First-principles data

Mg_4 cluster on α-cristobalite SiO2(101) (2.4 OSiMe3/nm², 2.4 OH/nm²), most favorable adsorption geometry found, cluster unreacted with the surface
functional: GGA-PBEsol
remark: the same calculation in r2SCAN+rVV10 missed its lab check; an atom lies within the surface; may include a change of the surface itself; includes the cost of raising sunken adatoms to the surface; includes a change of depth between the clusters; a cluster changed between flat and heaped in this method; the flat form isn't level
adatom detachment energy (one atom, final state an isolated adatom): 0.76 eV

copper cluster (n = 3) on a bare InP(110) substrate, most favorable adsorption geometry found, cluster unreacted with the surface
functional: GGA-PBEsol
remark: the same calculation in r2SCAN+rVV10 missed its lab check; an atom lies within the surface; may include a change of the surface itself; includes the cost of raising sunken adatoms to the surface; includes a change of depth between the clusters; the intact adatom is only metastable; rests on an intact structure that is metastable against reacting with the surface; the flat form isn't level
adatom detachment energy (one atom, final state an isolated adatom): 0.33 eV